According to ωB97M-V/SMD//B3LYP-D4 with no outer waters, the triply charged cation [In(C2H3N)(H2O)5]³⁺ in water (octahedral, singlet, ligand bound by 1 N; ligand, in any protonation state: acetonitrile) has an IAO charge on In of 1.73 e, an intrinsic atomic orbital charge on the acetonitrile ligand of 0.27 e, an average IAO charge per water ligand of 0.20 e and a net atomic charge of the most positive H from IAO population analysis of 0.451 e.

According to r2SCAN meta-GGA, an In atom (neighbours O at 2.06, 2.08, 2.11 and 2.39 Å; nearest metal Ga at 2.97 Å; 5.2 Å from the defect) at an O vacancy holding one H (charge 0; as H on metal; the missing O was bonded to 3 Ga; nearest metals Ga at 1.8 Å, Ga at 1.8 Å, Ga at 2.4 Å, Ga at 3.4 Å and Ga at 3.5 Å) in indium gallium oxide (amorphous, 1 In per 5 Ga) (remark: not checked against measurements; a learned potential made the glass; this method's Ga and In couplings were 30 to 70% too small in two measured radicals; the isotropic part lacks core polarization; this form is never the stable one in HSE06) has an isotropic ¹¹⁵In HFCC of 1758 MHz, a ¹¹⁵In hyperfine interaction along the principal axis of weakest coupling of 1692 MHz, an A_mid(¹¹⁵In) (hyperfine principal value of intermediate magnitude) of 1701 MHz and a strongest principal hyperfine coupling to the indium-115 nucleus of 1881 MHz.

At the LC-ωPBE-D3(BJ)/SMD//B3LYP-D4 level, NH3-assisted hydrolysis of the Si–N bond in the silicon nitride cluster model Si(NHSiH3)3-NH2 in aqueous solution (3 further explicit waters, etchant at 1 mol/L, associative path) (remark: this method missed its lab check; the change with temperature is unreliable; ωB97M-V's Si-N barriers are far below those from measured etch rates) shows a log₁₀(k_TST/s⁻¹) per bond (80 °C, [etchant] = 1 M) of 1.7.

According to CCSD(T)//PBE0-D3(BJ), the gas-phase reaction AlMe2(dmp) → AlMe2 + dmp (dmp: 3-dimethylaminopropyl) (remark: not checked against measurements) has a ΔH_diss(298 K) of the bond of 436.2 kJ/mol.

At the transition-state theory on optB88-vdW//r2SCAN+rVV10 level, the reaction N-H* + Hf(NMe2)4 → N-Hf(NMe2)3* + HNMe2 (Hf(NMe2)4 = tetrakis(dimethylamido)hafnium) on amorphous Si3N4 with 4.3 F and 4.3 NH per nm² (1.16 nm² cell, gas at 10 Pa) (remark: r2SCAN+rVV10 missed its lab check on sticking probabilities; crowded by its periodic images; its edge-sharing tetrahedra may be unusually reactive; one patch of a glass that a learned potential made; the slab has a lower form; with estimated vibrations) shows an Arrhenius activation energy referenced to the adsorbed state at 250 °C of 0.51 eV, a log10[k(250 °C)/s⁻¹] for the adsorbed precursor state reacting of 7.1, a log10 kr (reverse reaction, kr in s⁻¹) at 250 °C of 3.2 and a base-10 logarithm of the reactive sticking coefficient, 250 °C of -1.9.

At the r2SCAN+rVV10 level, Hf0.5Zr0.5O2:Si (9.38 cat%) in the monoclinic P21/c phase (stress-free, one quasi-random Zr15Hf14Si3O64 cell) (remark: the monoclinic phase is strongly distorted) shows a calculated density of 7.555 g/cc and an effective polar phonon frequency ω_eff of 339 cm⁻¹.

According to HISS, a missing Si atom close to the Si4O5N2/Si(001) heterointerface (5.0 Å into the Si from interface 2, at a site bonded to 4 Si, Fermi level at the VBM of Si, against Si) (remark: one site in one model; a nearby site is lower; a lower state of another sort isn't counted; not checked against measurements) has an E_f (q = 0) of 3.27 eV.

According to binary-encounter-Bethe (BEB) theory on Hartree-Fock orbitals with an ωB97M-V threshold, gaseous OPh (name: phenoxyl radical) (remark: not checked against measurements) has an ionization rate constant Kiz for Maxwellian electrons at Te = 2 eV of 2.8e-16 m³/s, an ionization rate constant Kiz for Maxwellian electrons at Te = 3 eV of 2.2e-15 m³/s, an ionization rate constant Kiz for Maxwellian electrons at Te = 5 eV of 1.4e-14 m³/s and an ionization rate constant Kiz for Maxwellian electrons at Te = 10 eV of 7.9e-14 m³/s.

According to transition-state theory on rev-vdW-DF2//r2SCAN+rVV10, the reaction HfCp(NMe2)3 → C11H22HfN3* + H* (by C-H scission; HfCp(NMe2)3 = (cyclopentadienyl)tris(dimethylamido)hafnium) at a full inhibitor layer of 1,3-dimethylimidazol-2-ylidene (bound by IMe → C5H7N2* + ½ H2; 3.4 per nm²) on pristine W(110) (1.48 nm² cell, gas at 10 Pa) (remark: not checked against measurements; an unconfirmed saddle; with estimated vibrations) has an Arrhenius activation energy referenced to the adsorbed state at 250 °C of 1.79 eV, a log10[k(250 °C)/s⁻¹] for the adsorbed precursor state reacting of -9.1 and a base-10 logarithm of the reactive sticking coefficient, 250 °C of -22.5.

At the PBE0-D3(BJ)//ωB97X-D3(BJ) level, the gas-phase dissociative ionization e⁻ + InMe(dmp) → In(dmp)⁺ + CH3 + 2 e⁻ (dmp: 3-dimethylaminopropyl) (remark: not checked against measurements) shows a thermochemical threshold at 0 K of 7.45 eV.

At the r2SCAN + Boltzmann transport with a constant relaxation time level, Cu2TiAl (Fm-3m, #225) (r2SCAN structure) (remark: this method missed its lab check on Hall coefficients for a constant mean free path) shows an ordinary Hall coefficient R0 in the weak-field limit at 295 K (negative for electron-like carriers) of -2.10 ×10⁻¹⁰ m³/C.

According to r2SCAN meta-GGA, a pair of cubic L1_2 Al3Sc(111) leads joined through 8.1 × 10¹⁴ atoms cm⁻² of boron (listed from the bottom up, close-packed rows parallel, the two leads aligned) (remark: an idealized interface; a lower structure may exist) has a net areal charge of the B from Bader (QTAIM) partitioning of -15.5 e/nm².

According to CCSD(T)//ωB97X-D3(BJ), the gas-phase dissociative ionization e⁻ + TaHCl4 → TaHCl3 + Cl⁺ + 2 e⁻ (remark: not checked against measurements) has a thermochemical threshold at 0 K of 16.85 eV.

At the r2SCAN+rVV10 level, the reaction SiH2(g) + Cl* → SiH2Cl* (insertion in a surface bond) at a surface Si atom that is rebonded to a step on Cl-passivated Si(001)-(2×1) with rebonded SB step edges (4.73 nm² cell) shows a ZPE contribution to the surface reaction barrier Ea, referenced to the adsorbed reactant of -0.06 eV.

According to detailed balance with unit sticking on optB88-vdW//rev-vdW-DF2, CO/Rh(211) (remark: the same calculation in rev-vdW-DF2 missed its lab check on binding energies) has a base-10 logarithm of the desorption rate constant in s⁻¹ at 200 °C of -6.1, a base-10 logarithm of the desorption rate constant in s⁻¹ at 300 °C of -2.3 and a base-10 logarithm of the desorption rate constant in s⁻¹ at 400 °C of 0.3.

According to LAK + Boltzmann transport with a constant mean free path, Li2La2Ge3 (Cmcm, #63) (r2SCAN structure, axes a < c < b) (remark: not checked against measurements) has a three-axis average of the transverse orbital MR at a field-mean free path product of 100 T nm of 10 %, a three-axis average of the transverse orbital MR at a field-mean free path product of 1000 T nm of 250 %, a three-axis-averaged longitudinal orbital magnetoresistance at Bλ = 100 T·nm of 4.6 % and a three-axis-averaged longitudinal orbital magnetoresistance at Bλ = 1000 T·nm of 45 %.

At the ωB97M-V//PBE0-D3(BJ) level, the gas-phase reaction AuMe3(NH3) → AuMe3 + NH3 (remark: this method missed its lab check) shows a ΔH_diss(298 K) of the bond of 112.5 kJ/mol, a free energy change ΔG for the reaction at 298 K, 1 bar of 68 kJ/mol, a free energy change ΔG for the reaction at 500 K, 1 bar of 38 kJ/mol and a free energy change ΔG for the reaction at 700 K, 1 bar of 9 kJ/mol.

According to HSE06 on r2SCAN+rVV10 geometries, polar orthorhombic (Pca21) HfO2 with Gd on 3.12% of the cation sites and F on 1.56% of the anion sites (stress-free, one quasi-random Hf31GdO63F cell, uniform polarization reversal with the polar and spacer layers swapping roles) (remark: not checked against measurements; may be too low, as this method's own top may lie elsewhere; another path to the same state is lower) has a polarization reversal barrier of 51.9 meV per formula unit.

According to r2SCAN+rVV10, the reaction Si2H6(g) → SiH3* + SiH3* (dissociative adsorption) at the two atoms of one dimer (bare Si and bare Si) on otherwise H-covered Si0.5Ge0.5(001)-2×1, strained to the lattice of Si (−2.0%) (2.36 nm² cell) (remark: one random arrangement of the alloy) has a bond length r(Si–Si) in the reaction product (shorter of two bonds created) of 2.33 angstrom and a d_Si–Si in the final state (FS), longer of two bonds formed of 2.34 angstrom.

According to HSE06 hybrid DFT, wurtzite-structure AlN alloyed with La at 25% cation-site occupancy, La atoms filling entire columns along c (stress-free, Al36La12N48 cell) (remark: this method missed its lab check) has a computed band gap (counting any defect levels) of 3.2 eV.

According to DFT-LDA, La,Sc-codoped polar orthorhombic (Pca2_1) Hf0.5Zr0.5O2 with La on 6.25% and Sc on 6.25% of the cation sites and compensating vacancies on 3.12% of the O sites (stress-free, one quasi-random Hf14Zr14La2Sc2O62 cell, single domain, axis 1 the long one and 3 along the polarization as counted from fluorite) (remark: not checked against measurements; the polar phase is strongly distorted) has a C44 of 69 GPa, a C55 of 60 GPa and a C66 of 91 GPa.

At the LAK level, substitutional Y_Si in the a-SiO2-based stack between Ru(0001) electrodes, O excess 1.1 nm⁻² (2.6 Å from the electrode's outer plane at interface 1, at a site bonded to 4 O, 10.5×10¹³ per cm²) (remark: one site in one model; another form of the defect shifts it differently; only its sign was checked against measurements) shows an electron barrier shift (positive for an increase in effective work function) of 0.59 eV.

According to LAK + Landauer transport, the Σ11 (332)[1-10] symmetric tilt grain boundary in rock-salt TiN (remark: the same calculation in r2SCAN missed its lab check on pure metals' clean boundaries) has an areal resistance of 1.11 fΩ m², an average electron reflection coefficient of 59.3 % and a ballistic Landauer conductance per unit area of 0.5345 ×10¹⁵ S/m².

At the PBE0-D3(BJ)/SMD//B3LYP-D4 level, the aqueous cleavage of the Sn-O bond of Sn(OH)3-OSi(OH)3 (a cluster model of a silicate of Sn) by acid hydrolysis with H3O⁺ (3 further explicit waters, etchant at 1 mol/L, hydrolysis) (remark: this method missed its lab check; includes the metal's uptake of water; the metal may hold too few waters; forms with a further bridge, which can be much lower, were left out) shows a ΔGRC relative to isolated reactants (T = 25 °C) of -32.3 kJ/mol, a G(TS) − ΣG(isolated reactants) for Sn–O bond cleavage at 25 °C of 7.3 kJ/mol and a free energy of the product complex with respect to the isolated reactants at 25 °C of -10.2 kJ/mol.

At the ωB97M-V//r2SCAN+rVV10 level, the reaction O-H* + HfCl4 → O-HfCl3* + HCl at a full inhibitor layer of butylphosphonic acid (bound by BuPO3H2 + OH* → PC4H10O3* + H2O; 3.4 per nm²) on amorphous SiO2 with 4.1 OH per nm² (1.45 nm² cell) (remark: not checked against measurements; an unconfirmed saddle; one patch of a glass that a learned potential made; the slab has a lower form) shows a TS energy relative to separated reactants of 0.23 eV, an energy barrier with respect to the adsorbed state of 2.47 eV and a change in transition-state energy due to the inhibitor (inhibited − uninhibited, most favorable site on each) of 0.95 eV.

According to scalar-relativistic r2SCAN, an isolated pair of neutral Be and Hg atoms (lowest electronic state found, positive if the Hg end is positive) has a dipole moment μ at an interatomic distance of 1.6 Å of 1.37 D, a dipole moment μ at an interatomic distance of 1.8 Å of 1.16 D, a dipole moment μ at an interatomic distance of 2 Å of 0.97 D, a dipole moment μ at an interatomic distance of 2.2 Å of 0.80 D, a dipole moment μ at an interatomic distance of 2.4 Å of 0.63 D and a dipole moment μ at an interatomic distance of 2.6 Å of 0.48 D.

According to LC-ωPBE + transition-state theory with a kT/h prefactor, a near-interface Si dangling bond with three C neighbours in SiO2 on the polar 4H-SiC surfaces (0.8 Å into the 4H-SiC from interface 1, the Si face, (0001), of 4H-SiC against SiO2, total charge 0, reaction: Si• + HF → Si-F + H) (remark: one path at one site in one model; the released atom ends up bonded, not free; more than one step, with one saddle converged; not checked against measurements) has a log10(k_forward [s⁻¹]), ZPE included, at 125 °C of -2.3, a log10(k_forward [s⁻¹]), ZPE included, at 400 °C of 4.1, a log10 k_−1 (k_−1 in s⁻¹, reverse step, ZPE-corrected) at 125 °C of -27.4 and a log10 k_−1 (k_−1 in s⁻¹, reverse step, ZPE-corrected) at 400 °C of -10.7.

At the r2SCAN on r2SCAN+rVV10 geometries level, an isolated slab with 5 metal-atom layers built from bulk P42/nmc Hf0.5Zr0.5O2 in the (101) orientation (indexed on a 3.6 × 3.6 × 5.2 Å cell, Hf and Zr in alternate planes, with 5 H2O taken up on each face per 45 Å² cell) (remark: not checked against measurements; some molecules are loosely bound and turn easily; sensitive to the arrangement of H) shows an absolute electrostatic potential energy difference between the vacuum regions on either side of the slab of 0.89 eV.

At the HSE06 on r2SCAN+rVV10 geometries level, a free-standing ZrO2 slab (parent phase: monoclinic P21/c, orientation: (010), cation layers: 6) (with 1 × (O replaced by 2 Cl) on each face per 27 Å² cell) (remark: not checked against measurements; the k-mesh can miss a band edge) shows an electron affinity from the bulk CBM, averaged over both surfaces of 4.09 eV.

According to DD-RSH-CAM, Re_Sc in ScAl7N8 (Cm, #8) (an ordered alloy) has a nearest-neighbour Re–N distance, charge state -2 of 1.83 angstrom and an off-center distance of the Re dopant, charge state -2 of 0.72 angstrom.

According to r2SCAN meta-GGA, ZnO (P63mc) with Si on 1.39% of the Zn sites (5.9×10²⁰ cm⁻³) (periodic array of neutral dopants, at the undoped r2SCAN lattice, no spin-orbit coupling) (remark: not checked against measurements) has an EF relative to the CB edge of 1.216 eV.

According to rev-vdW-DF2, Si2Cl6 dissociation (Si2Cl6* → 2 SiCl3*) on the Si termination of IrSi(011) (b < a < c setting) (remark: this method missed its lab check; only an estimate, as no saddle converged) has an activation barrier relative to the adsorbed reactant of 0.77 eV and a transition-state energy relative to the gas-phase reactant of 0.21 eV.